* the reaction SiClCH3* → CH3* + SiCl* on Si-terminated ZrSi2(021) (axes c < a < b): rev-vdW-DF2 (remark: not checked against measurements) reaction energy for separately adsorbed reactants and products -0.55 eV
* SiCl3(ads) → SiCl2(ads) + Cl(ads) on the W(110) surface: optB88-vdW//rev-vdW-DF2 (remark: not checked against measurements) reaction energy for separately adsorbed reactants and products -0.72 eV
* amorphous Si3N4 film surface with NH2 and NH site densities of 4.3 and 4.3 nm⁻², respectively, reaction N-H* + Hf(MeCp)2Me2 → N-Hf(MeCp)2Me* + CH4 (Hf(MeCp)2Me2 = dimethylbis(methylcyclopentadienyl)hafnium) at a full inhibitor layer of acetic acid (bound by AcOH + NH2* → C2H3O2* + NH3; 4.3 per nm²), 1.16 nm² of surface per supercell: rev-vdW-DF2//r2SCAN+rVV10 (remark: not checked against measurements; a spectator ligand has slipped on or left its metal; its edge-sharing tetrahedra may be unusually reactive; one patch of a glass that a learned potential made; the slab has a lower form) ΔE, separated reactants → adsorbed products 0.55 eV, net reaction energy with reactants and products at infinite separation 0.23 eV
* the reaction Ta(N(CH3)2)5* → Ta(CH3NCH2)(N(CH3)2)4* + H* on Al-terminated Al3Ta(110): r2SCAN+rVV10//rev-vdW-DF2 (remark: this method puts whole depositions too far uphill) reaction energy for separately adsorbed reactants and products -0.02 eV
* Rh(111) clean surface, reaction C5H5* + H* → CpH (ligand's removal by adsorbed hydrogen; following CpH → C5H5* + H*), slab model with a 0.99 nm² lateral cell: r2SCAN+rVV10 (remark: not checked against measurements; r2SCAN+rVV10's magnetism here may be an artefact) reaction energy including product desorption 3.32 eV, energy change of reaction up to the adsorbed products 0.71 eV, desorption energy of the gaseous product 2.61 eV
* surface reaction Ti(CH3)Cl2* + AlH3Cl* → TiH(CH3)Cl2* + AlH2Cl* on the Al-terminated γ-TiAl(110) surface: rev-vdW-DF2 (remark: this method puts whole depositions too far uphill; a bond is so stretched that an adsorbate may be little more than its pieces) reaction energy for separately adsorbed reactants and products -0.30 eV
* bond scission in MoO(NH2)Cl4* to give MoOCl4* and NH2* on a β-Mo2N(001) slab terminated by Mo and N atoms: rev-vdW-DF2 (remark: this method puts whole depositions too far uphill) reaction energy for separately adsorbed reactants and products -1.82 eV
* dissociation of adsorbed Ta(CH3)(NH3)Cl2 to adsorbed Ta(NH3)Cl2 and CH3 on N-terminated ε-TaN(10-11): optB88-vdW//rev-vdW-DF2 (remark: this method puts whole depositions too far uphill) reaction energy for separately adsorbed reactants and products -0.51 eV
* loss of O from cyclo[CH(O)CHCHCHCHCH](a) to yield C6H6(a) + O(a) on Mo(321): rev-vdW-DF2 (remark: not checked against measurements) reaction energy for separately adsorbed reactants and products -1.57 eV
* SiOCH model surface of methylated a-SiO2 (2.8 Si-CH3/nm², 1.4 OH/nm²), reaction O-H* + IiPr → O* and (IiPr·H)* (IiPr = 1,3-diisopropylimidazol-2-ylidene), 1.45 nm² of surface per supercell: r2SCAN+rVV10 (remark: not checked against measurements; one patch of a glass that a learned potential made; the slab may have a lower form) ΔE, separated reactants → adsorbed products -1.57 eV
* otherwise clean Ge(001)-2×1, reaction PH2* → PH* + H* (decomposition of an adsorbed fragment; the group's H moves to a surface Ge atom that is three or more bonds from its site, and its P atom bonds to a surface Sn atom that is bonded to its site) at the two atoms of one dimer (Ge-PH2 and Sn-H), 2.56 nm² cell: r2SCAN+rVV10 (remark: not checked against measurements) reaction energy 0.05 eV
* elementary step SiHCl2* → SiCl2* + H* at the Si/Ti-terminated (0001) surface of Ti5Si3: RPBE//rev-vdW-DF2 (remark: not checked against measurements; the program warned about an electronic state; its magnetic state may differ from rev-vdW-DF2's) reaction energy for separately adsorbed reactants and products -0.89 eV
* reaction Ru(EtCp)(dmpd)* + H* → Ru(dmpd)* + EtCpH* on Ru(0001), EtCpH: 1-ethylcyclopentadiene, dmpd: 2,4-dimethylpentadienyl: optB88-vdW//rev-vdW-DF2 (remark: this method puts whole depositions too far uphill; an adsorbed state has a lower form, perhaps behind a barrier) reaction energy for separately adsorbed reactants and products -1.64 eV
* the reaction CH3C(CH3)NCCH3* → CH3C(CH2)NCCH3* + H* on Al-terminated θ-CuAl2(001): r2SCAN+rVV10//rev-vdW-DF2 (remark: not checked against measurements) reaction energy for separately adsorbed reactants and products 0.24 eV
* porous organosilicate glass (SiCOH) with two methyl groups to three Si (modelled as Si27C18O45H54), reaction Si-CH3 + H2O → Si-OH + CH4 of one molecule with one Si-CH3 bond, at one 1.83 Å bond picked for a low transition state, with the attacked Si bonded to 3 O and 1 C, and the leaving C to 3 H and 1 Si at angles of 110°, 110° and 112° to the bond: rev-vdW-DF2 on r2SCAN+rVV10 geometries (remark: the same calculation in r2SCAN+rVV10 missed its lab check on reaction energies; the glass is a bond-switching model) reaction energy (relative to the gas-phase molecule and pristine glass, by-product in the gas phase, negative if exothermic) -1.03 eV
* 2×1 reconstruction of the clean Si(001) surface, reaction P (adatom) + Si (top layer) → P (top layer) + Si (adatom) (an adatom's exchange into the top layer), slab model with a 2.36 nm² lateral cell: RPBE//r2SCAN+rVV10 (remark: not checked against measurements; a bare dimer is flat rather than buckled in some state; the path was followed in a higher electronic state) reaction energy 0.54 eV
* the reaction Ir(MeCp)(chd)* → Ir(chd)* + (MeCp)* on Ir(211), chd: 1,3-cyclohexadiene: RPBE//rev-vdW-DF2 (remark: this method puts whole depositions too far uphill) reaction energy for separately adsorbed reactants and products -1.57 eV
* the reaction AlH2(acac)* → AlH2* + acac* on Al/Sc-terminated Al3Sc(111), acac: acetylacetonate: rev-vdW-DF2 (remark: this method puts whole depositions too far uphill) reaction energy for separately adsorbed reactants and products -0.05 eV
* otherwise H-covered 4H-SiC(000-1), reaction SiH3* + H* → SiH2* + H2(g) (elimination from an adsorbed fragment; the group's H leaves with the other site's H) at two neighbouring top atoms (C-SiH3 and C-H), 0.98 nm² cell: rev-vdW-DF2//r2SCAN+rVV10 (remark: not checked against measurements) energy of the separated products relative to the initial state 1.84 eV, reaction energy (to the adsorbed products, before desorption) 1.77 eV, desorption energy of the gas-phase product 0.07 eV
* otherwise H-covered Si(001)-2×1, reaction Si2H5* + H* → SiH2* + SiH4(g) (elimination from an adsorbed fragment; the group's SiH3 leaves with the other site's H) at neighbouring atoms of two dimers in one row (Si-Si2H5 and Si-H), 2.36 nm² cell: HSE06-D3(BJ)//r2SCAN+rVV10 with a ωB97M-V cluster correction (remark: not checked against measurements) reaction energy including product desorption 1.30 eV, energy change of reaction up to the adsorbed products 0.99 eV, desorption energy of the gaseous product 0.31 eV
* bare TiN(100), reaction CHO2* → CHO* + O* at a full inhibitor layer of HCOOH (bound by HCOOH → CHO2* + ½ H2; 5.6 per nm²), 1.78 nm² cell: optB88-vdW//r2SCAN+rVV10 (remark: r2SCAN+rVV10 missed its lab check on layers' densities and losses; the products may lie far above their lowest places) energy change of reaction, with the products still adsorbed 2.20 eV
* CHOH(ads) → COH(ads) + H(ads) on Al-terminated RuAl(100): rev-vdW-DF2 (remark: not checked against measurements) reaction energy for separately adsorbed reactants and products 0.58 eV
* amorphous SiO2 with one OH group to six Si (modelled as Si36O75H6), reaction Si-O + HCl → Si-Cl + H-O of one molecule with one Si-O bond, at one 1.61 Å bond picked for a low product, with the attacked Si bonded to 4 O, and the leaving O to 2 Si at an angle of 141° to the bond: PBE0-D3(BJ) on r2SCAN+rVV10 geometries (remark: the same calculation in r2SCAN+rVV10 missed its lab check on reaction energies; the glass is a bond-switching model) ΔEr with respect to the isolated gas molecule and the empty glass host (exothermic if < 0) -0.21 eV
* strained Si0.5Ge0.5(001)-(2×1):H, lattice-matched in plane to Si (strain −2.0%), reaction H* + H* → H2(g) (recombinative desorption) at neighbouring atoms of two dimers in one row (Si-H and Ge-H), slab model with a 2.36 nm² lateral cell: r2SCAN+rVV10 (remark: not checked against measurements; one random arrangement of the alloy) reaction energy including product desorption 2.07 eV, energy change of reaction up to the adsorbed products 2.01 eV, desorption energy of the gaseous product 0.05 eV
* otherwise pristine GaP(001)-2×4 in the mixed-dimer model, reaction H* + H* → H2(g) (recombinative desorption) at the two atoms of one dimer (Ga-H and P-H), slab model with a 2.36 nm² lateral cell: r2SCAN+rVV10 (remark: not checked against measurements; the surface rearranged as it relaxed) reaction energy including product desorption 0.58 eV, energy change of reaction up to the adsorbed products 0.51 eV, desorption energy of the gaseous product 0.06 eV
* the reaction BCl3* → BCl2* + Cl* on Ni(111): optB88-vdW//rev-vdW-DF2 (remark: not checked against measurements) reaction energy for separately adsorbed reactants and products -0.73 eV
* the reaction RuH2(PF3)2* → RuH2(PF3)* + PF3* on Ru/Si-terminated CsCl-type RuSi(110): rev-vdW-DF2 (remark: this method puts whole depositions too far uphill) reaction energy for separately adsorbed reactants and products 0.00 eV
* amorphous Al2O3 surface with an OH density of 7.2 nm⁻², reaction Hf(NEtMe)4 → Hf(NEtMe)3* + NEtMe* (Hf(NEtMe)4 = tetrakis(ethylmethylamido)hafnium), 2.22 nm² of surface per supercell: ωB97M-V//r2SCAN+rVV10 (remark: not checked against measurements; one patch of a glass that a learned potential made; the slab has a lower form) ΔE_rxn (separated reactants → adsorbed products, surface annealed) -1.41 eV
* elementary step CH3I* → CH3* + I* on the Si-terminated (011) surface of IrSi (axes b < a < c): RPBE//rev-vdW-DF2 (remark: not checked against measurements) reaction energy for separately adsorbed reactants and products -1.79 eV
* reaction TiCl* → Ti* + Cl* on Si-terminated C54-TiSi2(111) precovered with 8.8 Si per nm², slab area 1.36 × 10⁻¹⁴ cm² per cell: optB88-vdW//rev-vdW-DF2 (remark: this method puts whole depositions too far uphill) reaction energy for separately adsorbed reactants and products 0.90 eV
* dissociation of adsorbed Si2H6 into 2 adsorbed SiH3 on Cu(111): optB88-vdW//rev-vdW-DF2 (remark: not checked against measurements; an adsorbate has partly split) reaction energy for separately adsorbed reactants and products -0.22 eV
* amorphous Ta2O5 surface with an OH density of 4.7 nm⁻², reaction O-H* + HfCl4 → O-HfCl3* + HCl at a full inhibitor layer of acetic acid (bound by AcOH + OH* → C2H3O2* + H2O; 3.9 per nm²), less one molecule per cell,, 1.27 nm² of surface per supercell: rev-vdW-DF2//r2SCAN+rVV10 (remark: not checked against measurements; one patch of a glass that a learned potential made; other bonds change too; the slab has a lower form) ΔE, separated reactants → adsorbed products -1.55 eV, net reaction energy with reactants and products at infinite separation -1.18 eV